Computed values

SnZrHfGeO₈ in Pmmm was studied in PBEsol, where its orientationally averaged effective hole mass (harmonic average) equals 1.886 m_0, its frequency of the highest optical mode at Γ in the computed cell equals 826.3 cm⁻¹ and its enthalpy of mixing ΔH_mix from the Pmmm end members HfSn₂GeO₈ and HfZr₂GeO₈ equals 1.218 meV/atom.
ordered ZnS₀.₇₅Te₀.₂₅ in P3m1 was studied in PBEsol (remark: doubtful: the gap is so narrow that the bands may be inverted), where its electron band mass equals 0.12 m_0.
Within RPBE, a (010) film of IrNiSi2 (about 12 Å thick (on the ordered crystal's own axes), with Pt for the outermost Ir) is found to have an electron work function of 4.50 eV.
Within PBEsol, Zr₃HfC₃N in Amm2 is found to have a density of states within about 0.4 eV of the Fermi energy of 0.199 states/eV per atom.